First-principles data

Q: What does DFT (r2SCAN) give for Ir₂NiY₂ in Immm?
A: The average QTAIM atomic volume of Y is 14.9 Å^3, the average QTAIM atomic volume of Ni is 16.2 Å^3 and the average QTAIM atomic volume of Ir is 24.8 Å^3.

Q: What does r2SCAN+U give for K₂FeF₅·H₂O in C2/c?
A: The average QTAIM atomic volume of K is 19.4 Å^3, the average QTAIM atomic volume of Fe is 7.2 Å^3, the average QTAIM atomic volume of O is 17.7 Å^3, the average QTAIM atomic volume of H is 1.5 Å^3 and the average QTAIM atomic volume of F is 16.3 Å^3.

Task: estimate the DFT (r2SCAN) result for TcRb₃F₈ in P6₃mc.
Answer: average QTAIM atomic volume of Rb 25.4 Å^3, average QTAIM atomic volume of Tc 9.3 Å^3 and average QTAIM atomic volume of F 15.0 Å^3

Task: estimate the DFT (r2SCAN) result for MnYC₂ in Amm2.
Answer: average QTAIM atomic volume of Y 13.8 Å^3, average QTAIM atomic volume of Mn 13.0 Å^3 and average QTAIM atomic volume of C 12.1 Å^3

Q: What does DFT (r2SCAN) give for Ag₂Pd₈Rh in C2/m?
A: The average QTAIM atomic volume of Rh is 14.9 Å^3, the average QTAIM atomic volume of Pd is 15.4 Å^3 and the average QTAIM atomic volume of Ag is 15.2 Å^3.

Q: What does DFT (r2SCAN) give for Zn₃RhNi₂Zr₃ in P-62m?
A: The average QTAIM atomic volume of Zr is 14.2 Å^3, the average QTAIM atomic volume of Ni is 17.5 Å^3, the average QTAIM atomic volume of Rh is 19.4 Å^3 and the average QTAIM atomic volume of Zn is 15.1 Å^3.

Q: What does DFT (r2SCAN) give for SrGd2O4 in Pnma?
A: The average QTAIM atomic volume of Sr is 16.6 Å^3, the average QTAIM atomic volume of Gd is 14.6 Å^3 and the average QTAIM atomic volume of O is 15.0 Å^3.

Task: estimate the DFT (r2SCAN) result for Pt₃MgLa₂Ge₄ in P-4m2.
Answer: average QTAIM atomic volume of La 21.6 Å^3, average QTAIM atomic volume of Mg 6.1 Å^3, average QTAIM atomic volume of Pt 24.6 Å^3 and average QTAIM atomic volume of Ge 19.0 Å^3